DFT results

r²SCAN gives TiCuGa (P63/mmc) a bare conduction-electron plasma energy Ep of 3.47 eV, a lowest volume plasmon energy Ep of 15.56 eV, an opaque-surface solar absorptance α_sol of 48 %, a light transmittance τv of a 10 nm layer of 28 % and a ⟨ε2^inter⟩ (800–2500 nm) of 25. r²SCAN gives Ga2NiV (P4/mmm) a bare conduction-electron plasma energy Ep of 3.26 eV, a minimum unscreened plasma energy over polarizations of 3.19 eV, a lowest volume plasmon energy Ep of 16.55 eV, an opaque-surface solar absorptance α_sol of 43 %, a light transmittance τv of a 10 nm layer of 17 % and a bandwidth of hyperbolic dispersion of 0.00 eV. r²SCAN gives Ga2La3Ge3 (I4cm) a bare conduction-electron plasma energy Ep of 2.04 eV, a minimum unscreened plasma energy over polarizations of 1.88 eV, a lowest volume plasmon energy Ep of 13.66 eV, an opaque-surface solar absorptance α_sol of 45 %, a light transmittance τv of a 10 nm layer of 23 % and a bandwidth of hyperbolic dispersion of 0.00 eV. r²SCAN predicts that Zn2Ag2SrBa (P-3m1) has a bare conduction-electron plasma energy Ep of 4.53 eV, a minimum unscreened plasma energy over polarizations of 2.92 eV, a lowest volume plasmon energy Ep of 8.07 eV, a LSPR quality factor −ε′/ε″ (λ = 633 nm) of 1.0, an opaque-surface solar absorptance α_sol of 30 % and a light transmittance τv of a 10 nm layer of 40 %. r²SCAN gives CdRhHo4 (F-43m) a bare conduction-electron plasma energy Ep of 1.55 eV, a lowest volume plasmon energy Ep of 12.37 eV, an opaque-surface solar absorptance α_sol of 43 %, a light transmittance τv of a 10 nm layer of 22 % and a ⟨ε2^inter⟩ (800–2500 nm) of 39. r²SCAN predicts that molybdenum diphosphide (Cmc21) has a bare conduction-electron plasma energy Ep of 2.09 eV, a minimum unscreened plasma energy over polarizations of 1.80 eV, an interband transition threshold of 0.54 eV, an opaque-surface solar absorptance α_sol of 54 %, a light transmittance τv of a 10 nm layer of 21 % and a bandwidth of hyperbolic dispersion of 0.03 eV. r²SCAN gives Ga2Au5Ge2 (C2/m) a bare conduction-electron plasma energy Ep of 5.57 eV, a minimum unscreened plasma energy over polarizations of 4.93 eV, a lowest volume plasmon energy Ep of 11.73 eV, a LSPR quality factor −ε′/ε″ (λ = 633 nm) of 0.87, an opaque-surface solar absorptance α_sol of 26 % and a light transmittance τv of a 10 nm layer of 21 %. r²SCAN gives GaHf5 (Cmmm) a bare conduction-electron plasma energy Ep of 3.22 eV, a minimum unscreened plasma energy over polarizations of 3.05 eV, a lowest volume plasmon energy Ep of 16.84 eV, a LSPR quality factor −ε′/ε″ (λ = 633 nm) of 0.26, an opaque-surface solar absorptance α_sol of 40 % and a light transmittance τv of a 10 nm layer of 25 %. r²SCAN predicts that AlAu5Ca (I-4m2) has a bare conduction-electron plasma energy Ep of 4.96 eV, a minimum unscreened plasma energy over polarizations of 4.83 eV, a LSPR quality factor −ε′/ε″ (λ = 633 nm) of 0.52, an opaque-surface solar absorptance α_sol of 33 %, a light transmittance τv of a 10 nm layer of 27 % and a bandwidth of hyperbolic dispersion of 0.00 eV. r²SCAN predicts that Zn2PtMg (Pnma) has a bare conduction-electron plasma energy Ep of 4.97 eV, a minimum unscreened plasma energy over polarizations of 4.68 eV, a lowest volume plasmon energy Ep of 12.42 eV, a LSPR quality factor −ε′/ε″ (λ = 633 nm) of 0.61, an opaque-surface solar absorptance α_sol of 33 % and a light transmittance τv of a 10 nm layer of 26 %. r²SCAN predicts that Al3CrTi4 (P4/mmm) has a bare conduction-electron plasma energy Ep of 3.01 eV, a minimum unscreened plasma energy over polarizations of 1.24 eV, a lowest volume plasmon energy Ep of 16.83 eV, an opaque-surface solar absorptance α_sol of 44 %, a light transmittance τv of a 10 nm layer of 20 % and a bandwidth of hyperbolic dispersion of 0.00 eV. r²SCAN predicts that Cu2Pt5Y3 (P4/mbm) has a bare conduction-electron plasma energy Ep of 3.71 eV, a minimum unscreened plasma energy over polarizations of 2.96 eV, a lowest volume plasmon energy Ep of 12.63 eV, a LSPR quality factor −ε′/ε″ (λ = 633 nm) of 0.42, an opaque-surface solar absorptance α_sol of 37 % and a light transmittance τv of a 10 nm layer of 27 %. r²SCAN gives SnAg2Sr2 (C2/c) a bare conduction-electron plasma energy Ep of 1.64 eV, a minimum unscreened plasma energy over polarizations of 1.27 eV, a lowest volume plasmon energy Ep of 9.92 eV, a LSPR quality factor −ε′/ε″ (λ = 633 nm) of 0.25, an opaque-surface solar absorptance α_sol of 42 % and a light transmittance τv of a 10 nm layer of 30 %. r²SCAN gives Zn4Rh2Y (P42/mnm) a bare conduction-electron plasma energy Ep of 5.12 eV, a minimum unscreened plasma energy over polarizations of 4.54 eV, a lowest volume plasmon energy Ep of 5.89 eV, a LSPR quality factor −ε′/ε″ (λ = 633 nm) of 0.32, an opaque-surface solar absorptance α_sol of 36 % and a light transmittance τv of a 10 nm layer of 23 %. r²SCAN predicts that AgPd2Ba2 (Immm) has a bare conduction-electron plasma energy Ep of 3.23 eV, a minimum unscreened plasma energy over polarizations of 2.29 eV, a lowest volume plasmon energy Ep of 7.09 eV, an opaque-surface solar absorptance α_sol of 53 %, a light transmittance τv of a 10 nm layer of 38 % and a bandwidth of hyperbolic dispersion of 0.00 eV. r²SCAN gives BaCuTe2S4 (I-42m) a bare conduction-electron plasma energy Ep of 3.55 eV, a minimum unscreened plasma energy over polarizations of 1.97 eV, a lowest volume plasmon energy Ep of 14.59 eV, a LSPR quality factor −ε′/ε″ (λ = 633 nm) of 0.34, an opaque-surface solar absorptance α_sol of 55 % and a light transmittance τv of a 10 nm layer of 57 %. r²SCAN predicts that Zn16Ca6N (Im-3m) has a bare conduction-electron plasma energy Ep of 3.68 eV, a lowest volume plasmon energy Ep of 11.65 eV, a LSPR quality factor −ε′/ε″ (λ = 633 nm) of 0.62, an opaque-surface solar absorptance α_sol of 31 %, a light transmittance τv of a 10 nm layer of 20 % and a ⟨ε2^inter⟩ (800–2500 nm) of 49. r²SCAN predicts that ZnKRb2F6 (I4/m) has a bare conduction-electron plasma energy Ep of 0.94 eV, a lowest volume plasmon energy Ep of 0.74 eV, a transparency window width above the plasmon energy of 0.43 eV, an opaque-surface solar absorptance α_sol of 90 %, a light transmittance τv of a 10 nm layer of 97 % and a bandwidth of hyperbolic dispersion of 0.13 eV. r²SCAN predicts that Co3VTi4 (Pmmm) has a bare conduction-electron plasma energy Ep of 3.37 eV, a minimum unscreened plasma energy over polarizations of 2.99 eV, a lowest volume plasmon energy Ep of 15.58 eV, an opaque-surface solar absorptance α_sol of 46 %, a light transmittance τv of a 10 nm layer of 18 % and a bandwidth of hyperbolic dispersion of 0.00 eV. r²SCAN predicts that Ga2Au2AgBa (P-3m1) has a bare conduction-electron plasma energy Ep of 5.16 eV, a minimum unscreened plasma energy over polarizations of 1.15 eV, a lowest volume plasmon energy Ep of 9.85 eV, a LSPR quality factor −ε′/ε″ (λ = 633 nm) of 0.15, an opaque-surface solar absorptance α_sol of 38 % and a light transmittance τv of a 10 nm layer of 28 %. r²SCAN predicts that YAu2Al5 (Immm) has a bare conduction-electron plasma energy Ep of 4.69 eV, a minimum unscreened plasma energy over polarizations of 4.06 eV, a lowest volume plasmon energy Ep of 15.23 eV, an opaque-surface solar absorptance α_sol of 38 %, a light transmittance τv of a 10 nm layer of 12 % and a bandwidth of hyperbolic dispersion of 0.00 eV. r²SCAN predicts that MgB (R-3m) has a bare conduction-electron plasma energy Ep of 5.81 eV, a minimum unscreened plasma energy over polarizations of 4.90 eV, a lowest volume plasmon energy Ep of 4.40 eV, a transparency window width above the plasmon energy of 0.00 eV, a LSPR quality factor −ε′/ε″ (λ = 633 nm) of 1.5 and an opaque-surface solar absorptance α_sol of 29 %. r²SCAN predicts that Ga3Pd4 (R-3) has a bare conduction-electron plasma energy Ep of 4.02 eV, a minimum unscreened plasma energy over polarizations of 3.61 eV, a LSPR quality factor −ε′/ε″ (λ = 633 nm) of 0.47, an opaque-surface solar absorptance α_sol of 37 %, a light transmittance τv of a 10 nm layer of 30 % and a bandwidth of hyperbolic dispersion of 0.00 eV. r²SCAN gives InCu2La2 (P4/mbm) a bare conduction-electron plasma energy Ep of 3.37 eV, a minimum unscreened plasma energy over polarizations of 3.05 eV, a lowest volume plasmon energy Ep of 11.94 eV, a LSPR quality factor −ε′/ε″ (λ = 633 nm) of 0.07, an opaque-surface solar absorptance α_sol of 42 % and a light transmittance τv of a 10 nm layer of 28 %. r²SCAN predicts that HfRu6Ga5 (Cmmm) has a bare conduction-electron plasma energy Ep of 4.53 eV, a minimum unscreened plasma energy over polarizations of 4.09 eV, a lowest volume plasmon energy Ep of 20.99 eV, an opaque-surface solar absorptance α_sol of 45 %, a light transmittance τv of a 10 nm layer of 34 % and a bandwidth of hyperbolic dispersion of 0.00 eV. r²SCAN gives Sn2Pd3Sb (Cmcm) a bare conduction-electron plasma energy Ep of 5.56 eV, a minimum unscreened plasma energy over polarizations of 5.48 eV, a lowest volume plasmon energy Ep of 14.53 eV, a LSPR quality factor −ε′/ε″ (λ = 633 nm) of 0.76, an opaque-surface solar absorptance α_sol of 30 % and a light transmittance τv of a 10 nm layer of 30 %. r²SCAN predicts that In5Ba (Cmmm) has a bare conduction-electron plasma energy Ep of 5.14 eV, a minimum unscreened plasma energy over polarizations of 4.04 eV, a lowest volume plasmon energy Ep of 10.66 eV, a LSPR quality factor −ε′/ε″ (λ = 633 nm) of 1.2, an opaque-surface solar absorptance α_sol of 23 % and a light transmittance τv of a 10 nm layer of 20 %. r²SCAN gives InY3N (P63/mmc) a bare conduction-electron plasma energy Ep of 1.36 eV, a minimum unscreened plasma energy over polarizations of 1.26 eV, a lowest volume plasmon energy Ep of 12.81 eV, an opaque-surface solar absorptance α_sol of 53 %, a light transmittance τv of a 10 nm layer of 35 % and a bandwidth of hyperbolic dispersion of 0.00 eV. r²SCAN predicts that Mg10CaLi2 (Fmmm) has a bare conduction-electron plasma energy Ep of 5.06 eV, a minimum unscreened plasma energy over polarizations of 4.77 eV, a lowest volume plasmon energy Ep of 10.28 eV, a LSPR quality factor −ε′/ε″ (λ = 633 nm) of 1.7, an opaque-surface solar absorptance α_sol of 17 % and a light transmittance τv of a 10 nm layer of 29 %. r²SCAN predicts that Al4GaMg (Cmmm) has a bare conduction-electron plasma energy Ep of 9.83 eV, a minimum unscreened plasma energy over polarizations of 9.26 eV, a lowest volume plasmon energy Ep of 14.80 eV, a LSPR quality factor −ε′/ε″ (λ = 633 nm) of 1.3, an opaque-surface solar absorptance α_sol of 12 % and a light transmittance τv of a 10 nm layer of 7 %. r²SCAN predicts that Zr5Sb3As (P63/mcm) has a bare conduction-electron plasma energy Ep of 3.24 eV, a minimum unscreened plasma energy over polarizations of 2.90 eV, a lowest volume plasmon energy Ep of 18.12 eV, a LSPR quality factor −ε′/ε″ (λ = 633 nm) of 0.33, an opaque-surface solar absorptance α_sol of 43 % and a light transmittance τv of a 10 nm layer of 32 %. r²SCAN gives AuPd6Sb (P4/mmm) a bare conduction-electron plasma energy Ep of 4.68 eV, a minimum unscreened plasma energy over polarizations of 4.63 eV, a LSPR quality factor −ε′/ε″ (λ = 633 nm) of 0.45, an opaque-surface solar absorptance α_sol of 35 %, a light transmittance τv of a 10 nm layer of 25 % and a bandwidth of hyperbolic dispersion of 0.00 eV.